Calculations on the etch step *In + *OH + HCl(g) → *In-Cl + H2O(g) (HCl turning OH into H2O, with its Cl going to In; once the site has reacted with 1 HCl) on clean surface of amorphous InGaZnO4 (lateral cell area of 1.16 nm²) with RPBE//r²SCAN+rVV10 (remark: not checked against measurements; one patch of a glass that a learned potential made; the reference surface relaxed to a lower form) yield a reactant adsorption energy before reaction (negative means binding) of -0.17 eV.